First-principles data

Crystal; System; Method; Remark; Result
the aqueous oxidation of the Ge-Si bond of GeH(SiH3)2-SiH3 (a cluster model of SiGe) by peracetic acid with HF; 3 further explicit waters, etchant at 1 mol/L, its parts already together, one-step oxidation; ωB97M-V/C-PCM//B3LYP-D4; this method missed its lab check; "ΔGRC relative to isolated reactants (T = 25 °C) 36.0 kJ/mol; Gibbs energy of the transition state relative to the separated reactants (Ge-O forms, Si-O forms, Ge-Si breaks, O-O breaks and 4 H transfers, 25 °C) 128.5 kJ/mol; ΔG of the product complex vs. separated reactants (25 °C) -386.8 kJ/mol"
Ge–H bond scission by NH2O⁻(aq) in the Ge(GeH3)3-H cluster model of germanium; 3 additional explicit water molecules, 1 M etchant, direct pathway without adduct formation; r²SCAN-D4/SMD//B3LYP-D4; this method missed its lab check; "ΔGRC relative to isolated reactants (T = 25 °C) 24.6 kJ/mol; ΔG(separated reactants → TS) at 25 °C for Ge–H rupture accompanied by Ge–O formation and H transfer 111.9 kJ/mol; ΔG of the product complex vs. separated reactants (25 °C) 33.9 kJ/mol"
aqueous-phase oxidation of In(OH)2(H2O)-AsH2 (a model cluster for InAs) with H2O2 at the In-As bond; explicit solvation by 6 extra waters, 1 molar etchant, oxidation in more than one elementary step; LC-ωPBE-D3(BJ)/SMD//B3LYP-D4; "this method missed its lab check; includes the metal's uptake of water; the metal may hold too few waters"; "ΔGRC relative to isolated reactants (T = 25 °C) -27.0 kJ/mol; free energy of TS1 with respect to the isolated reactants at 25 °C (In–O formation with 2 H transfers) 13.8 kJ/mol; Gibbs free energy change from the separated reactants to the bond-intact intermediate bearing a new non-water ligand on the metal center at 25 °C -12.1 kJ/mol; Gibbs free energy of TS2 (As–O bond formation, In–As and O–O bond cleavage, H transfer) relative to the separated reactants at 25 °C 126.9 kJ/mol; ΔG of the product complex vs. separated reactants (25 °C) -291.4 kJ/mol"
the aqueous cleavage of the Si-O bond of Si(CH3)2-O in the ring Si(CH3)2O(SiH2O) (a cluster model of a low-k organosilicate) by HF2⁻; 3 further explicit waters, etchant at 1 mol/L, associative path; r²SCAN-D4/SMD//B3LYP-D4; this method missed its lab check; "ΔGRC relative to isolated reactants (T = 25 °C) 27.3 kJ/mol; free energy of TS1 (Si–F formation with H transfer) relative to the isolated reactants at 25 °C 30.0 kJ/mol; Gibbs free energy change for forming the intermediate adduct from the separated reactants at 25 °C 2.5 kJ/mol; ΔG of the product complex vs. separated reactants (25 °C) -85.6 kJ/mol"